Calculated properties

## GaAs, -1.6% (001) biaxial strain
DFT (PBE) results
ρ: 5.157 g/cc
mean distance to the closest neighbouring atom: 2.473 Å
minimum first-shell distance around Ga: 2.473 Å
maximum distance from Ga to its first-shell neighbors: 2.473 Å
εzz (z normal to the (001) plane): 1.330 %
observed: unstrained GaAs (zincblende, F-43m): density 5.316 g/cm³ (300 K)

## rock-salt RbBr, -1.5% (110) biaxial strain
DFT (PBEsol) results
lowest Γ-point phonon frequency excluding acoustic modes (imaginary reported as negative): 86.90 1/cm
average electronic part of the relative permittivity: 2.630
isotropically averaged refractive index n(λ → ∞): 1.622
observed: unstrained RbBr (Fm-3m): electronic permittivity 2.34 (square of refractive index), refractive index 1.532 (at 2000 nm)

## InGaN2 (P63mc), at 2 GPa
DFT (PBEsol) results
volume change: -1.232 %

## GeSSe, sheet
DFT (PBEsol) results
lowest Γ-point phonon frequency excluding acoustic modes (imaginary reported as negative): 120.2 1/cm

## HfZrSe4 (P-4m2, #115)
PW91 results
volume: 24 A^3/atom

## TaVSe5 (I4mm)
DFT (PBEsol) results
net spin moment: 0.0 Bohr magnetons per atom

## Ba2TiVS6 (P-3m1, #164)
MACE-MPA-0 (machine-learned potential) results
volume: 23 A^3/atom

## Al3InN4 (Cm, #8), [010] axis strained by +1.5%, remaining dimensions unchanged
HSE06@PBE results
calculated minimum direct band gap: 3.485 eV